compound, space group, method, bulk modulus [GPa]
Ca8BiPTe4Br2, C222, PET-OMat-S (machine-learned potential), 35